HISS gives the (010) surface of Li2BrI (space group Cm) (4.3 Å film) an EA of 1.78 eV.
LDA gives a sheet of InGa5Se2S4 (space group Cm) (1 layer) (remark: doubtful) an EA of 4.41 eV.
LDA predicts that the (010) surface of SrTaF7 (space group P2_1/m) (3.6 Å film) has an EA of 3.20 eV.
HSE06 gives the (100) surface of Li2TlMnBr6 (space group P-1) (15.6 Å film) (remark: doubtful: the cells may differ in a second way, such as a distortion that only some of them made, so their differences needn't come from the stated change) an EA of 6.37 eV.